Calculated properties

Compound	Space group	measured	Theory	Remark	Result
WO3	P21/c	WO3 (monoclinic, P21/c): band gap = 2.8 eV; WO3 (phase not stated): band gap = 2.8 eV (indirect, approximate)	GW (G₀W₀@r²SCAN)	-	calculated direct band gap 3.29 eV; QP weight at the VBM 0.73; quasiparticle residue at the bottom of the conduction band 0.79; calculated band-gap energy (incl. SOC) 3.24 eV; calculated smallest same-k valence-to-conduction gap with SOC 3.24 eV
orthorhombic WNaSbO6	#74	-	hybrid DFT (HSE06)	-	calculated direct band gap 4.45 eV; calculated band-gap energy (incl. SOC) 4.26 eV; calculated smallest same-k valence-to-conduction gap with SOC 4.34 eV
Rb3CeSm3S8	R-3m	-	hybrid DFT (HSE06)	4f levels left out	calculated direct band gap 2.59 eV
triclinic BiN3S4Cl4	#2	-	r²SCAN+rVV10	-	calculated direct band gap 2.42 eV; calculated band-gap energy (incl. SOC) 2.31 eV
trigonal Mo3Te2Se4	#156	-	hybrid DFT (HSE06)	-	calculated direct band gap 0.95 eV; calculated band-gap energy (incl. SOC) 0.76 eV; calculated smallest same-k valence-to-conduction gap with SOC 0.76 eV
triclinic C6H10N8O5	#2	-	hybrid DFT (HSE06)	-	calculated direct band gap 4.59 eV; calculated band-gap energy (incl. SOC) 4.51 eV
C14H14N6O	Cc	-	r²SCAN+rVV10	-	calculated direct band gap 4.93 eV
monoclinic HfAgRbSeS2	#11	-	hybrid DFT (HSE06)	-	calculated direct band gap 1.89 eV; calculated band-gap energy (incl. SOC) 1.79 eV; calculated smallest same-k valence-to-conduction gap with SOC 1.88 eV
RaSrP6	Cm	-	hybrid DFT (HSE06)	-	calculated direct band gap 0.65 eV; calculated band-gap energy (incl. SOC) 0.60 eV; calculated smallest same-k valence-to-conduction gap with SOC 0.66 eV
monoclinic Cs4B2S5	#8	-	hybrid DFT (HSE06)	-	calculated direct band gap 2.96 eV; calculated band-gap energy (incl. SOC) 2.74 eV
monoclinic ThCaTl2Te4	#10	-	hybrid DFT (HSE06)	-	calculated direct band gap 1.16 eV; calculated band-gap energy (incl. SOC) 0.98 eV; calculated smallest same-k valence-to-conduction gap with SOC 1.07 eV
acetic acid (C2H4O2)	#33	-	hybrid DFT (HSE06)	-	calculated direct band gap 7.08 eV; calculated band-gap energy (incl. SOC) 7.08 eV